Simulation summary

When a-Hf0.9Mg0.1O1.16N0.5 on top of 4H-SiC is calculated with r²SCAN with hybrid band edges (remark: a learned potential made the glass), the hole barrier is 1.18 eV. When Pm-3m SrTl(111) on R3m Sb2TeSe2(0001) is calculated with r²SCAN+rVV10 with HSE06 band edges (remark: this method failed a lab check: a barrier's change between two metals on one substrate), the hole barrier is 0.730 eV. We ran r²SCAN with HSE06 band edges on a La3Co gate on a-ZrO2 (remark: a learned potential made the glass; doubtful) and found that its hole barrier is 4.39 eV. When Hf on amorphous HfO2 is calculated with r²SCAN with HSE06 band edges (remark: a learned potential made the glass; doubtful), the hole barrier is 4.42 eV. When AgHf on amorphous SiO2 is calculated with r²SCAN with HSE06 band edges (remark: a learned potential made the glass; doubtful), the hole barrier is 5.38 eV. We ran r²SCAN with HSE06 band edges on a Pt3Ir gate on a-ZrO2 (remark: a learned potential made the glass; doubtful) and found that its hole barrier is 2.86 eV. When a-P0.9Al0.1O2.4 on top of 4H-SiC is calculated with r²SCAN with hybrid band edges (remark: a learned potential made the glass), the hole barrier is 1.26 eV. We ran r²SCAN with HSE06 band edges on a Zn3Hf gate on a-SiO2 (remark: a learned potential made the glass; doubtful) and found that its hole barrier is 5.35 eV. When a-Nb0.7Mg0.3O2.05 on top of GaN is calculated with r²SCAN with hybrid band edges (remark: a learned potential made the glass), the hole barrier is 1.35 eV. We ran r²SCAN with HSE06 band edges on a FeRu gate on a-HfO2 (remark: a learned potential made the glass; doubtful) and found that its hole barrier is 3.55 eV. We ran r²SCAN+rVV10 with HSE06 band edges on Fm-3m Cu(110) on Fm-3m PbSe(110), fit 2 (remark: this method failed a lab check: a barrier's change between two metals on one substrate) and found that its hole barrier is 0.291 eV. When an Al3Cd gate on a-HfO2 is calculated with r²SCAN with HSE06 band edges (remark: a learned potential made the glass; doubtful), the hole barrier is 4.41 eV. We ran r²SCAN with HSE06 band edges on an Al3Si gate on a-Al2O3 (remark: a learned potential made the glass; doubtful) and found that its hole barrier is 4.75 eV. We ran r²SCAN with HSE06 band edges on a Be3Nb gate on a-ZrO2 (remark: a learned potential made the glass; doubtful) and found that its hole barrier is 4.06 eV. When Pm-3m VTc(110) on Pnma BiF3(100), fit 2 is calculated with r²SCAN+rVV10 with HSE06 band edges (remark: this method failed a lab check: a barrier's change between two metals on one substrate), the hole barrier is 4.18 eV. We ran r²SCAN with HSE06 band edges on AgCd on amorphous SiO2 (remark: a learned potential made the glass; doubtful) and found that its hole barrier is 5.38 eV. When a Tl3Lu gate on a-ZrO2 is calculated with r²SCAN with HSE06 band edges (remark: a learned potential made the glass; doubtful), the hole barrier is 4.29 eV. We ran r²SCAN with hybrid band edges on a-Nb2Sr2O7 on top of 4H-SiC (remark: a learned potential made the glass) and found that its hole barrier is 2.97 eV. When Mo3B2(201) (P4/mbm) on PbS(110) (Fm-3m) is calculated with r²SCAN+rVV10 with HSE06 band edges (remark: this method failed a lab check: a barrier's change between two metals on one substrate), the hole barrier is 0.509 eV. When a-Pr0.8Al0.2O1.5 on top of GaN is calculated with r²SCAN with hybrid band edges (remark: a learned potential made the glass; 4f levels left out), the hole barrier is 0.683 eV. We ran r²SCAN with HSE06 band edges on a Pd3Hf gate on a-HfO2 (remark: a learned potential made the glass; doubtful) and found that its hole barrier is 3.73 eV. When Pd3Pt on amorphous ZrO2 is calculated with r²SCAN with HSE06 band edges (remark: a learned potential made the glass; doubtful), the hole barrier is 2.95 eV. When a-Al0.9Ba0.1O1.45 on top of GaN is calculated with r²SCAN with hybrid band edges (remark: a learned potential made the glass), the hole barrier is 1.23 eV. We ran r²SCAN with HSE06 band edges on Be on amorphous HfSiO4 (remark: a learned potential made the glass; doubtful) and found that its hole barrier is 4.86 eV. We ran r²SCAN with HSE06 band edges on a Fe gate on a-SiO2 (remark: a learned potential made the glass; doubtful) and found that its hole barrier is 5.07 eV. When a-La0.6Si0.4O1.7 on top of GaN is calculated with r²SCAN with hybrid band edges (remark: a learned potential made the glass), the hole barrier is 0.787 eV. We ran r²SCAN with HSE06 band edges on Sn3Hf on amorphous Al2O3 (remark: a learned potential made the glass; doubtful) and found that its hole barrier is 4.08 eV. We ran r²SCAN with HSE06 band edges on a BeNi gate on a-HfO2 (remark: a learned potential made the glass; doubtful) and found that its hole barrier is 3.96 eV. When a-Nb0.7Ti0.3O2.35 on top of GaN is calculated with r²SCAN with hybrid band edges (remark: a learned potential made the glass), the hole barrier is 1.44 eV. When a-Hf0.7Ca0.3O1.7 on top of 4H-SiC is calculated with r²SCAN with hybrid band edges (remark: a learned potential made the glass), the hole barrier is 2.38 eV. When a Pb3Ba gate on a-Al2O3 is calculated with r²SCAN with HSE06 band edges (remark: a learned potential made the glass; doubtful), the hole barrier is 4.93 eV. When a-Al0.5Si0.5O1.5N0.17 on top of GaN is calculated with r²SCAN with hybrid band edges (remark: a learned potential made the glass), the hole barrier is 1.07 eV.